Calculated properties

Within rev-vdW-DF2, a two-dimensional structure of BiSbSnTe4 in R3m (1 layer thick) is found to have an electron affinity of 4.47 eV.
Within DFT-PBE, AlCrS4Zn in Imma is found to have a maximum local spin moment of 2.659 Bohr magnetons and a mixing enthalpy with respect to I41/amd ZnCr2S4 and I41/amd ZnAl2S4 of -3.930 meV atom⁻¹.
A (110)-oriented slab of N3Sc2Y (~9 Å thick ({100} of the parent cubic lattice), outermost Y replaced by Ga) was studied in DFT-PBE, where its ionization potential equals 4.38 eV.
Within PBE+D3(BJ), a two-dimensional structure of MoS3SeW in Cm (1 layer thick) is found to have a formation energy from the elements of -0.79 eV/atom.
CuLi2S4V in P-42m was studied in DFT-PBEsol, where its atomic volume equals 23.3 Å³ per atom.
Experiment gives AgInTe2 (I-42d) a band gap of 0.99 eV (300 K, indirect, absorption). Within DFT-PBEsol, AgInTe2 in R-3m is found to have a calculated Eg of 0.00 eV.
Within PBE0@PBE, a zinc-blende AlP(1 1 0) slab (thickness t = 9.7 Å) is found to have an ionization potential of 6.55 eV.
a wurtzite InN(11-20) slab in P6_3mc (thickness t = 3.6 Å) was studied in DFT-PBE, where its ionization potential equals 5.43 eV.
Within MACE-MPA-0+D3(BJ) (machine-learned potential), a two-dimensional structure of BiS3Sb in Cm (number of layers: 3) is found to have a cleavage energy of 0.29 J/m^2.
Within PET-MAD-S 1.6+D3(BJ) (machine-learned potential), AlIn3P2AsSb in Pmm2 is found to have an atomic volume of 26.5 Å³ per atom.
CrFeS2 in P-3m1 was studied in DFT-PBE, where its calculated Eg equals 0.00 eV.
a NZr(10-10) slab in P6_3/mmc (thickness t = 10.9 Å) was studied in PW91, where its density of states within about 0.2 eV of the Fermi energy equals 0.390 states/eV per atom.
Within DFT-PBEsol, the (010) surface of FeNiB2 in Pmc21 (11.7 Å film) is found to have a magnetic moment per atom of 0.19 μB per atom.
Neutral Mo_Pt (site 2 of 4) in MoPt4Si6Ta in Pm (24-atom simulation cell) was studied in DFT-PBE, where its density of states within about 0.4 eV of the Fermi energy equals 0.406 states/eV per atom.
As2Ba2Sn in Cmc2_1 was studied in DFT-PBEsol, where its incompressibility equals 36 GPa.
Within DFT-PBE, a Cd2HgS2Se(11-20) slab in P3m1 (thickness t = 4.3 Å) is found to have an ionization potential of 5.78 eV.
body-centered cubic Nb was studied in DFT (LDA), where its density of states within about 0.2 eV of the Fermi energy equals 1.459 states/eV per atom and its ⟨vF⟩ equals 5.807 10⁵ m/s.
When N2SiZn (Pna21) is measured, the refractive index is 2.18 (film, at 676.4 nm, in the basal plane, TM guided mode, assumed to be n_y). N2SiZn in R-3m was studied in DFT-PBEsol, where its relative permittivity εr (electronic contribution, averaged over directions) equals 6.738, its mean long-wavelength refractive index equals 2.596 and its Δn (ne − no) equals 0.160.
Within DFT-PBE, SiSn in R-3m is found to have an a of 4.236 Å, a unit-cell parameter c of 21.45 Å, a calculated density of 4.386 g/cc, an average distance from each atom to its closest neighbor of 2.574 Å and a shortest distance between non-H atoms of 2.529 Å.
Within DFT-PBEsol, Ce2NiSi3 in P-6m2 (remark: doubtful) is found to have a density of states within about 0.2 eV of the Fermi energy of 1.033 states/eV per atom.
a GePd2Si(0 0 1) slab in P2_1/m (thickness t = 6.3 Å) was studied in MACE-MPA-0 (machine-learned potential), where its surface formation energy equals 1.02 J/m^2.
Within DFT-PBEsol, a (111)-oriented slab of CdMg3 (t ≈ 8 Å, outermost Cd atoms replaced with Hg) (remark: doubtful) is found to have a density of states within about 0.2 eV of the Fermi energy of 0.570 states/eV per atom.
Within DFT-PBEsol, an AlGa2N3(11-20) slab in P3m1 (thickness t = 4.7 Å) is found to have an average distance from each atom to its closest neighbor of 1.849 Å, an extent of the slab's atomic coordinates along the surface normal of 3.307 Å and a shortest interatomic distance of 1.797 Å.
Ba2AlAs in Amm2 was studied in DFT-PBE, where its formation energy from the elements equals -0.64 eV/atom.